Crystal & Space group & System & Method & Result \\
\hline
TaNbSi2Sb2 & P4mm & - & r²SCAN & density 8.70 g/cc; energy relative to competing phases 33 meV per atom; E_coh 5.19 eV atom⁻¹; DOS at the Fermi level 0.17 per eV per atom \\
TlLa4AlTiTa4O20 & P21 & - & r²SCAN & density 7.43 g/cc; energy relative to competing phases 54 meV per atom; E_coh 7.00 eV atom⁻¹ \\
F16La16Ni7O24V & P1, triclinic & - & r2SCAN+U & density 6.46 g/cc; energy relative to competing phases 128 meV per atom \\
K2Ba & P63/mmc & - & r2SCAN+rVV10 & density 1.67 g/cc; E_coh 1.31 eV atom⁻¹; DOS at the Fermi level 0.743 per eV per atom \\
Ti2CBi & Pmmn & no spin & r2SCAN+rVV10 & density 7.47 g/cc; E_coh 5.70 eV atom⁻¹; DOS at the Fermi level 0.358 per eV per atom \\
FO2V & Cmcm, orthorhombic & - & r2SCAN+rVV10 & density 3.65 g/cc; energy relative to competing phases 39 meV per atom; E_coh 5.51 eV atom⁻¹ \\
SrAcAlTiO6 & P4/nmm & - & r²SCAN & density 6.90 g/cc; energy relative to competing phases -9 meV per atom; E_coh 6.59 eV atom⁻¹ \\
manganese platinum boride (Mn9Pt2B8) & Immm, orthorhombic & - & r²SCAN & density 8.81 g/cc; energy relative to competing phases 37 meV per atom; E_coh 5.21 eV atom⁻¹; DOS at the Fermi level 0.26 per eV per atom \\
CdCu3In3MgS16Si4 & P-4, tetragonal & - & r²SCAN & density 3.45 g/cc; energy relative to competing phases 10 meV per atom; E_coh 3.91 eV atom⁻¹ \\
niobium ruthenium arsenide (NbRuAs) & Pnma, orthorhombic & - & r²SCAN & density 9.72 g/cc; energy relative to competing phases 45 meV per atom; E_coh 5.76 eV atom⁻¹; DOS at the Fermi level 0.24 per eV per atom \\
Li15MnO7P & P1, triclinic & - & r²SCAN & density 2.09 g/cc; energy relative to competing phases 163 meV per atom; E_coh 3.76 eV atom⁻¹ \\
Os-In-Ga-Al compound OsInGaAl & Pmn21, orthorhombic & - & r2SCAN+rVV10 & density 8.68 g/cc; energy relative to competing phases 82 meV per atom; E_coh 4.75 eV atom⁻¹ \\